Computed values

1. monoclinic Ag2BaSiF8 in P2/m: r2SCAN meta-GGA nearest neighbours (Si–F) 1.69 Å, nearest neighbours (Ag–F) 2.36 Å, nearest neighbours (Ba–F) 2.64 Å
2. orthorhombic Co-Ni-Pt compound CoNiPt2 in Cmmm: r2SCAN meta-GGA nearest neighbours (Co–Pt) 2.64 Å, nearest neighbours (Ni–Pt) 2.64 Å